the gas-phase abstraction Ru(C2H5)Cp(CO)2 + Br → Ru(CH3CH)Cp(CO)2 + HBr
functional: r2SCAN-D4//ωB97X-D3(BJ)
remark: the same calculation in ωB97M-V missed its lab check on transition metals' reaction enthalpies
ΔrH(298 K): 17.4 kJ mol⁻¹

Hf0.5Zr0.5O2:(Ge,Ce) in the polar Pca2₁ phase, on 3.12% and 3.12% of cation sites respectively, stress-free, one quasi-random Hf15Zr15GeCeO64 cell
functional: HSE06
average clamped static dielectric constant: 23.6
κ along the long axis a (static, fixed strain): 19.9
low-frequency dielectric constant along [010], clamped cell: 25.7
static dielectric constant along the polar c axis at fixed strain: 25.3

titanium nitride in Fm-3m, type-B close-packed step edge with a triangular microfacet on the Ti-terminated (111) face, unreconstructed, one layer high, from the vicinal (221) surface with terraces 8.6 Å wide, second lowest-energy edge termination in PBEsol at midway chemical potentials, whose least coordinated atom is Ti with 2 neighbours, with 0.33 fewer N atoms per period than the crystal and its terraces would have
functional: PBEsol
remark: such dipoles came out smaller than the few measured ones
step dipole moment per repeat unit (positive when it reduces the work function): 0.501 D

3C polytype of SiC (F-43m) with selenium substituting for 3.12% of the carbon at a dopant density of 1.5×10²¹ cm⁻³, periodic array of neutral dopants, at the undoped r2SCAN lattice, no spin-orbit coupling
functional: HSE06 on r2SCAN geometries
remark: this method missed its lab check; the mass is rough, as the band is strongly mixed
electron Drude effective mass: 0.382 m_0
unscreened Drude plasma energy: 3.30 eV

(101)-oriented alpha-cristobalite SiO2 with 4.9 Q3 Si-OH surface sites per nm², band of the O-H stretch of weakly hydrogen-bonded OH bonded to Si (the higher in wavenumber of 2 such; 2 modes per cell) at the reacting site after the step O-SiMe3* + AlCl3 → O-AlCl2* + SiMe3Cl (earlier: SiMe3(NMe2) binds at O-H and loses NMe2 as HNMe2), 1.6 nm² cell
functional: r2SCAN+rVV10
remark: such values missed their lab check in r2SCAN+rVV10; the product may have lower forms
intensity-weighted band center in the harmonic approximation: 3749 1/cm
harmonic wavenumber after deuteration (H → D): 2731 1/cm

Al(hfac)Cl adsorbed on Al/Cu-terminated θ-CuAl2(101), hfac: hexafluoroacetylacetonate
functional: rev-vdW-DF2
longest O–C bond in the adsorbed species: 1.45 Å
largest C-C bond length inside the adsorbate: 1.53 Å
longest C–F bond in the adsorbed species: 1.36 Å

additional tungsten atom in the amorphous TiO2 matrix, charge +6, mean over cells
functional: PBEsol on r2SCAN geometries
remark: not checked against measurements; a learned potential made the glass; a saddle is unconfirmed; a lower path may be missing
migration barrier over 10 Å from the lowest-energy site: 4.42 eV

Zn on Hf's site near the interface of amorphous HfO2 on amorphous InGa3Zn2O8, 0.9 Å into the amorphous HfO2 from interface 2, at a site bonded to 6 O
functional: TASK
remark: one site in one model; a metastable level in HSE06; the glass itself may hold the carrier; the same calculation in HSE06 missed its lab check
Et − Ev (-1/-2), a-InGa3Zn2O8: 0.53 eV

the reaction C2H5* → CH3CH* + H* on Si/Ti-terminated C54-TiSi2(131) (axes a < b < c)
functional: r2SCAN+rVV10//rev-vdW-DF2
remark: not checked against measurements
ΔEr (each adsorbed species calculated separately): -0.05 eV

amorphous In-Ga-Zn-O (In:Ga:Zn = 2:1:1), O atom (bonded to 2 In, 1 Ga and 1 Zn at 1.98 to 2.11 Å), defect-free, quenched sample 8
functional: HSE06 on r2SCAN geometries
remark: such values missed their lab check; a learned potential made the glass
NQCC C_Q for ¹⁷O: 1.96 MHz

silicon carbodiimide nitride in Aea2, vanadium substitutional on Si
functional: HSE06
remark: less sure for a partly filled d or f shell; the carriers may be the host's own; a charge may not be stable; the host's gap may be too narrow; this method missed its lab check
charge-state transition level (1-/2-) referenced to the VBM: 5.13 eV
charge-state transition level (1-/2-) under the CBM: 0.65 eV

surface-hydroxylated m-ZrO2(-111) (4.5 OH_br/nm²), C atom (bonded to 2 H, O and C; one of 4 alike) of intact adsorbed Si(OEt)4, coverage 0.75 per nm²
functional: r2SCAN ΔSCF on r2SCAN+rVV10 geometries
remark: not checked against measurements; a bond of the surface opens
core-level C 1s binding-energy shift relative to C bonded to 2 H, O and C in gaseous Si(OEt)4: -0.58 eV
initial-state part of the C 1s shift (relative to C bonded to 2 H, O and C in gaseous Si(OEt)4): 0.64 eV
final-state (screening) part of the C 1s shift (relative to C bonded to 2 H, O and C in gaseous Si(OEt)4): -1.22 eV

SnSe2-supported SnSSe layer (S-Sn-Se upward) in AbC BaC registry, sites lettered from the bottom, anions in capitals, strained to a common lattice
functional: rev-vdW-DF2
remark: not checked against measurements; sensitive to the choice of valence shells
stacking energy ΔE_stack relative to the AbC AcB registry: -6.32 meV per unit cell
interlayer distance between facing atomic planes: 2.845 Å

the reaction Hf(CpH)Cl* → Hf(CpH)* + Cl* on Hf/N-terminated HfN(100)
functional: RPBE//rev-vdW-DF2
remark: this method puts whole depositions too far uphill
ΔEr (each adsorbed species calculated separately): 0.40 eV

hexagonal La2O3 in P-3m1, Ge on La's site next to N on O's site, charge +2, on the O site with 4 La at 2.37 to 2.45 Å
functional: r2SCAN
Bader charge of one O atom 4.0 Å from the defect center: -1.36 e
Bader charge of one O atom 4.2 Å from the defect center: -1.40 e
Bader charge of one La atom 4.2 Å from the defect center: 2.12 e
Bader charge of one La atom 4.8 Å from the defect center: 2.11 e
Bader charge of one La atom 5.1 Å from the defect center: 2.12 e

hydroxylated α-Al2O3(0001) slab carrying 15.3 bridging OH groups per square nanometer of surface, C atom (bonded to 3 H and N; one of 6 alike) of intact adsorbed Ta(NtBu)(NMe2)3, coverage 0.73 per nm²
functional: r2SCAN+rVV10
minimum C–H bond length: 1.09 Å
largest bonded C–H distance: 1.10 Å
d(C–N): 1.46 Å
height h above the top non-H atom of the adsorbate-free slab: 2.8 Å

reaction Co(iPr-amd)2* → Co(iPr-amd)* + iPr-amd* on Co/Si-terminated CoSi(100) precovered with 10.2 H per nm², 1.56 nm² cell, iPr-amd: N,N'-diisopropylacetamidinate
functional: rev-vdW-DF2
remark: this method missed its lab check on clean surfaces' barriers; close to its periodic image, so may depend on the cell's size; only an estimate, as no saddle converged
Ea from the adsorbed reactant: 0.17 eV

HfO2 in Pca21, La on Hf's site, net spin 1 μB at charge 0 and 0 μB at charge -1
functional: HSE06
remark: the same atoms are lower as another defect; from an extrapolated curve; such barriers missed their lab check, and real ones can be far lower
classical barrier for electron capture at charge state 0 (configuration-coordinate diagram): 1.77 eV
classical barrier to hole trapping by the defect in charge state -1, from configuration-coordinate curves: 0.03 eV
Eb (Marcus), hole capture, q = -1: 0.06 eV

reaction Ru(chd)(CO)3* + O* → Ru(cyclo[CH2CHCHCHCHCH])(CO)3* + OH* on Ru(10-15) precovered with 5.9 O per nm², 1.69 nm² cell, chd: 1,3-cyclohexadiene
functional: harmonic transition-state theory on rev-vdW-DF2
remark: this method missed its lab check on clean surfaces' barriers; a ligand is bound by another atom than usual; the layer rearranges into a higher form than its reference, and a lower one may exist; an adsorbed state may be short-lived; the search may have missed a lower arrangement of the layer; may be too fast, as any rise to the separated fragments isn't counted
log₁₀(k1/s⁻¹), forward step, per site with θ = 1 for each adsorbed reactant, T = 200 °C: 0.8
log₁₀(k1/s⁻¹), forward step, per site with θ = 1 for each adsorbed reactant, T = 300 °C: 2.9
log₁₀(k1/s⁻¹), forward step, per site with θ = 1 for each adsorbed reactant, T = 400 °C: 4.4

InGaZnO4 in P2/m, Re on Ga's site, Ga and Zn ordered in rows, charge +1, spin 3/2, about C1 symmetry, nucleus: In with 6 O at 2.14 to 2.24 Å, 3.64 Å from the atom with the most spin
functional: DD-PBE0 on HSE06 geometries
indium-115 quadrupole coupling constant eQV_zz/h: 155 MHz
Voronoi spin population of the atom: 0.005 electrons

Br/Si(111), coverage 5.2 Br nm⁻², adsorbed on the clean 2×2 adatom/rest-atom reconstruction, 1.53 nm² cell
functional: r2SCAN+rVV10
remark: a rebuilt layer, which a real surface needn't reach
total number of ruptured back bonds in the cell: 7

reaction AlH3(N(CH3)3)* → AlH3* + N(CH3)3* on Ir(111) precovered with 3.1 acac per nm², 1.61 nm² cell, acac: acetylacetonate
functional: harmonic transition-state theory on rev-vdW-DF2
remark: this method missed its lab check on clean surfaces' barriers; a bond is so stretched that an adsorbate may be little more than its pieces; the layer rearranges into a higher form than its reference, and a lower one may exist; an adsorbed state may be short-lived; it may split as it lands; the layer has a lower arrangement that the search missed; the barrier may be far too high, as the path may not begin at the reactant's lowest pose; the search may have missed a lower arrangement of the layer; only an estimate, as no saddle converged; may be too fast, as any rise to the separated fragments isn't counted
lg(k_fwd/s⁻¹) at 200 °C: -1.5
lg(k_fwd/s⁻¹) at 300 °C: 1.3
lg(k_fwd/s⁻¹) at 400 °C: 3.3

gas-phase reaction TiI4 + PH3 → Ti(PH2)I3 + HI
functional: transition-state theory with Eckart tunneling on ωB97M-V//ωB97X-D3(BJ)
remark: this method missed its lab check on rates
decadic logarithm of the fraction of reactive collisions in the infinite-pressure limit at 100 °C: -24.2
decadic logarithm of the fraction of reactive collisions in the infinite-pressure limit at 200 °C: -19.8
decadic logarithm of the fraction of reactive collisions in the infinite-pressure limit at 300 °C: -16.9
decadic logarithm of the fraction of reactive collisions in the infinite-pressure limit at 400 °C: -14.8

HZO in Pc, F–Ga defect pair (F(O)–Ga(Hf)), polar orthorhombic phase, Hf and Zr in alternate (001) planes, charge -1, spin 1/2, on the O site with 2 Hf and 1 Zr at a mean 2.11 Å, about C1 symmetry, nucleus: O with 1 Ga at 1.98 Å, 2 Zr at 2.15 to 2.21 Å and 1 Hf at 2.21 Å, 1.98 Å from the atom with the most spin
functional: DD-PBE0 on HSE06 geometries
remark: this charge is never the stable one
isotropic ¹⁷O HFCC: -77.9 MHz
¹⁷O dipolar hyperfine coupling T (A∥ = a_iso + 2T): -7.58 MHz
CQ(¹⁷O): 1.34 MHz
Voronoi spin population of the atom: 0.057 electrons

bare AlN(10-10) surface, ordered monolayer of the carboxylic acid C12H24O2 (R-COOH → RCOO* + H*, R = undecyl, H* on a surface anion), 4.32 molecules per nm², 2 per cell
functional: rev-vdW-DF2
remark: this kind of calculation missed its lab check
z_max(molecules) − z_max(uncoated surface), excluding H atoms: 14.2 Å

clean silver (111) surface, ordered monolayer of the phosphonic acid C10H6F17O3P (R-PO(OH)2 → RPO3* + H2, R = 1H,1H,2H,2H-perfluorodecyl), 3.47 molecules per nm², 1 per cell
functional: optB88-vdW on rev-vdW-DF2 geometries
remark: not checked against measurements
average reaction energy per adsorbate (uncoated surface and gas as reference, negative = favourable): -1.22 eV

aqueous cleavage of the Ge-Ge bond of Ge(OH)-Ge at a corner of a ten-atom cage cut from germanium and capped with H, as on a (111) face (a cluster model of germanium) by water, 3 further explicit waters, in pure water, associative path
functional: PBE0-D3(BJ)/SMD//B3LYP-D4
remark: this method missed its lab check; the change with temperature is unreliable; ωB97M-V's barriers for Ge and SiGe are far above those from measured etch rates
log10 k (Eyring, per bond, k in s⁻¹, 80 °C, pure water): -8.7
log10 k (Eyring, per bond, k in s⁻¹, 160 °C, pure water): -6.3

decomposition of adsorbed CH3CH to adsorbed CH2CH and adsorbed H on silicon-terminated HfSi(210) (indexed with b < c < a)
functional: optB88-vdW//rev-vdW-DF2
remark: not checked against measurements
ΔEr (each adsorbed species calculated separately): 0.40 eV

amorphous In-Ga-Zn-O (In:Ga:Zn = 4:1:1), In atom (bonded to 6 O; 3.63 Å from the defect) at an O vacancy holding two H (charge 0; as two H on metals; the missing O was bonded to 4 In; nearest metals In at 2.1 Å, In at 2.2 Å, In at 2.3 Å, In at 2.4 Å and Ga at 3.2 Å)
functional: r2SCAN
remark: such values missed their lab check, which had only other elements; a learned potential made the glass; the sign means little, as η is near 1
¹¹⁵In quadrupolar coupling constant C_Q: 150 MHz
EFG asymmetry parameter η: 0.95

C2H5 adspecies on the Al termination of Ni2Al3(10-11)
functional: RPBE//rev-vdW-DF2
remark: the same calculation in rev-vdW-DF2 missed its lab check
formation energy ΔEf with respect to gaseous CH4 and H2: 1.04 eV

HfSiO4 in I41/amd, Si on Hf's site next to Y on Hf's site, charge -2, C1 symmetry, atom: the defect's Si, with 3 O as neighbours
functional: HSE06 at r2SCAN's lattice
highest local vibrational mode (LVM) frequency with only this atom allowed to move: 499 1/cm

barium fluoride in Fm-3m, brittle cleavage parallel to the (100) crystallographic plane, fluorite-type structure, a cut that shares one atomic plane's atoms between the two sides, with F outermost on both sides
functional: r2SCAN
remark: this cut was chosen for its relaxed work, and a flat one may break fewer bonds
cleavage stress σ at an opening of 1.05 Å (unrelaxed): 11.0 GPa
cleavage stress σ at an opening of 1.4 Å (unrelaxed): 8.35 GPa
cleavage stress σ at an opening of 1.9 Å (unrelaxed): 4.83 GPa
cleavage stress σ at an opening of 2.6 Å (unrelaxed): 1.98 GPa
cleavage stress σ at an opening of 3.6 Å (unrelaxed): 0.53 GPa